Simulation summary

trigonal MnBr₂ (P3̄m1), at 300 K | r²SCAN+U+rVV10 | phonon thermal conductivity in the a direction inside one 100 nm grain 3.1 W/(m·K) | lattice contribution to the thermal conductivity along b within one grain of size 100 nm 3.1 W/(m·K) | c-axis κph within one 100 nm crystallite 0.50 W/(m·K)